r2SCAN meta-GGA gives a Ga atom (bonded to 4 O; 3.87 Å from the defect) at interstitial H (charge -1; as H on metal; nearest metals Ga at 1.7 Å, Zn at 1.7 Å, Zn at 3.4 Å, In at 3.6 Å and Zn at 3.6 Å) in amorphous InGaZnO4 with a low mass density of 4.75 g cm⁻³ (remark: not checked against measurements; a learned potential made the glass; usually not the lowest form at this charge; without the cell's charged background, about 0.2 eV higher per unit of positive charge; with the core hole its sign may differ) an initial-state Ga 1s core-level binding energy shift relative to the Ga average in the defect-free film of 0.02 eV and a change in the atom's initial-state Ga 1s binding energy on introducing the defect of -0.27 eV.